Computed values

Calculations on trigonal Zn₂PbCaO₂S₂ (space group P3m1, #156) with rev-vdW-DF2 yield a V/N of 18.4 Å³/atom.